ordered SnPtS3.5Se0.5 (Cm, No. 8), -1.5% uniaxial strain parallel to [100]
functional: PBE+D3(BJ)
average electron effective mass: 0.43 m0

AlB3N2As2 (Pmm2)
functional: DFT-r2SCAN
average electron effective mass: 0.52 m0

cubic Ca3PCl3, in the Ca3AsCl3 lattice
functional: DFT-r2SCAN
average electron effective mass: 0.48 m0

ZrTi3O8 (P2), -0.8% uniaxial strain along [001]
functional: DFT-r2SCAN
remark: doubtful
average electron effective mass: 4.06 m0

gold(I) chloride, 2D slab
functional: PBE+D3
average electron effective mass: 2.57 m0

chalcopyrite zinc germanium phosphide, -3% (001) biaxial strain, out-of-plane dimension fixed
functional: DFT-PBE
average electron effective mass: 0.34 m0

YNbO4 (P-4m2)
functional: DFT-PBE
remark: doubtful
average electron effective mass: 0.65 m0

ordered Al0.5In0.5P0.5As0.5 (R3m, No. 160), +1.6% (11-20) biaxial strain, out-of-plane dimension fixed
functional: DFT-r2SCAN
average electron effective mass: 0.09 m0

AlB2N3 (Cmc2_1, No. 36), P = 8 GPa
functional: optB88-vdW
average electron effective mass: 0.90 m0

ZrGeSi2O8 (P2/m, No. 10), (100) in-plane biaxial strain of +2%
functional: DFT (LDA)
average electron effective mass: 0.61 m0

ordered SnSe1.25S0.75 (Cm, No. 8), -1% uniaxial strain parallel to [100]
functional: PBE+D3
average electron effective mass: 0.31 m0

PbFCl-type SrFBr
functional: PBE+D3(BJ)
average electron effective mass: 0.33 m0